| Crystal | Space group | Method | Remark | Result |
|---|---|---|---|---|
| Au6InGe2 | C2/m | r2SCAN | - | colour CIELAB (L*) 89; colour CIELAB (a*) 0.00; colour CIELAB (b*) 2; colour CIELAB (C*) 2 |
| ScPuO5 | C2/c | r²SCAN+U | - | net magnetic moment 0.00 μB/atom |
| MoMnAl | I4mm | r2SCAN | - | net magnetic moment 0.00 μB/atom |
| NpCo2 | R3m | r2SCAN | - | colour CIELAB (L*) 81; colour CIELAB (a*) 1; colour CIELAB (b*) 1; colour CIELAB (C*) 1 |
| Y2Sn5 | Pmmn | r2SCAN | - | states at the Fermi level per eV per atom of its element (Y 4d) 0.49; states at the Fermi level per eV per atom of its element (Sn 5s) 0.035; states at the Fermi level per eV per atom of its element (Sn 5p) 0.28 |
| weberite-type Dy3TaO7 | C222_1 | HSE06 | 4f levels left out | calculated least direct gap 5.36 eV; calculated band gap with spin-orbit coupling 5.02 eV; calculated least direct gap with spin-orbit coupling 5.26 eV |
| TlAgScBr6 | C2 | r²SCAN+rVV10 shifted to the HSE06 gap | - | refractive index at 589 nm (at 36° from a) 1.86; refractive index at 589 nm (along b) 2.15; refractive index at 589 nm (at 32° from c) 1.95 |
| Hf4MoIr3 | I4/mmm | r2SCAN | metallic, and in good metals electrons carry most of the heat | bulk over shear modulus 2.35; longitudinal sound speed 4.48 km/s; transverse sound speed 2.34 km/s; mean sound speed 2.61 km/s; Debye temperature 300 K; minimum lattice thermal conductivity 0.76 W/(m K) |
| ScZr2Ni4Ge4 | Immm | r2SCAN | - | interband ε2 (3 eV) 15; interband ε2 (5 eV) 11 |
| Ce6Mg23Si | Fm-3m | r2SCAN | - | magnetisation 0.12 T; spin polarisation at Fermi level 17 % |
| alpha-platinum dioxide | P6_3mc | r²SCAN+rVV10 | - | mean Bader basin volume (Pt) 13.2 Å³; mean Bader basin volume (O) 10.8 Å³ |
| LaCrAsO | P4/nmm | r2SCAN | - | absorption of a small sphere in water (400 to 700 nm) 8.9 μm²/μm³; absorption of a small sphere in water (700 to 1350 nm) 11 μm²/μm³ |